DFT results

Cu2GeSeTe2 (Cmc21), neutral Se vacancy, 36-atom cell, from the pure elements by PBEsol (remark: doubtful: it relaxed to a cell whose proportions differ from the given one's by over 8%) -> ΔEf 1.4 eV